Simulation summary

At the r2SCAN+rVV10 level, Cu(NH3)5F2·NH3 (space group P21) shows a formation energy from the elements of -0.59 eV/atom. As measured, SnAg3 (ε, Pmmn) has a formation enthalpy of -0.0433 eV/atom (298 K, nominal composition Ag0.744Sn0.256, tin solution calorimetry). According to DFT-r2SCAN, SnAg₃ (space group P6₃/mmc, hexagonal) has a formation energy from the elements of 0.02 eV/atom. At the DFT-r2SCAN level, Zr3Co5B2 (space group P4/mbm) shows a formation energy from the elements of -0.41 eV/atom. According to DFT-r2SCAN, Y4Pt5Cu (space group C2/m) has a formation energy from the elements of -1.17 eV/atom. According to r2SCAN+rVV10, C₁₆H₁₃IOSe (space group P1̄, triclinic) has a formation energy from the elements of 0.01 eV/atom. According to r2SCAN+rVV10, C₁₅H₁₀F₆S₂ (space group P1̄, triclinic) has a formation energy from the elements of -0.39 eV/atom. According to DFT-r2SCAN, ZnPtSc₂ (space group P4/mmm, tetragonal) has a formation energy from the elements of -0.89 eV/atom. At the r2SCAN+rVV10 level, HgCaNaSb (space group F4̄3m, cubic) shows a formation energy from the elements of -0.74 eV/atom. At the DFT-r2SCAN level, NpSc₂MnO₈ (space group Cmmm, orthorhombic) shows a formation energy from the elements of -3.07 eV/atom. According to DFT-r2SCAN, NbWPt14 (space group P4/mmm) has a formation energy from the elements of -0.29 eV/atom. According to r2SCAN+U, PuAg₂K₃Br₉ (space group C2/m, monoclinic) has a formation energy from the elements of -1.44 eV/atom. According to DFT-r2SCAN, Zn₃Pd₈As₂ (space group Cmmm, orthorhombic) has a formation energy from the elements of -0.40 eV/atom. According to DFT-r2SCAN, FeGeAsO (space group Pmc2₁, orthorhombic) has a formation energy from the elements of -0.42 eV/atom. According to DFT-r2SCAN, BiZnPd₂ (space group P4/mmm, tetragonal) has a formation energy from the elements of -0.31 eV/atom. According to DFT-r2SCAN, Ga₅Pt₂Ti₄ (space group P2/m, monoclinic) has a formation energy from the elements of -0.66 eV/atom. At the DFT-r2SCAN level, AlCoFe₂C (space group P4/mmm, tetragonal) shows a formation energy from the elements of -0.03 eV/atom. At the r2SCAN+U level, La₂CuSe₄O₁₂ (space group P2₁/c, monoclinic) shows a formation energy from the elements of -1.83 eV/atom. According to DFT-r2SCAN, NdNaCs₂F₆ (space group Fm3̄m, cubic) has a formation energy from the elements of -3.52 eV/atom. At the DFT-r2SCAN level, Sc2Mg5In (space group Amm2) shows a formation energy from the elements of -0.16 eV/atom. According to r2SCAN+U, TiNaCl₂F₂ (space group C2/c, monoclinic) has a formation energy from the elements of -2.73 eV/atom. According to DFT-r2SCAN, Sn₅Au₆Pr₃ (space group Pmmn, orthorhombic) has a formation energy from the elements of -0.66 eV/atom. According to r2SCAN+rVV10, BiLi₂RbI₆ (space group R3̄, rhombohedral) has a formation energy from the elements of -1.08 eV/atom. At the DFT-r2SCAN level, NpCu₂Ba₂S₅ (space group C2/m, monoclinic) shows a formation energy from the elements of -1.73 eV/atom. At the r2SCAN+rVV10 level, K2HgSnTe2Se2 (space group Fmm2) shows a formation energy from the elements of -0.77 eV/atom.